Simulation summary

formula & space group & case & theory & formation energy [eV/atom] \\
\hline
silver platinum selenide (AgPtSe2) & No. 12 & - & r2SCAN+rVV10 & -0.2 \\
aluminum ruthenium oxide (AlRuO3) & No. 2 & no spin & r²SCAN & -2.0 \\
beryllium manganese fluoride (BeMnF6) & No. 14 & - & r²SCAN & -2.9 \\
MAX-phase chromium germanium carbide & - & no spin & r²SCAN & 0.1 \\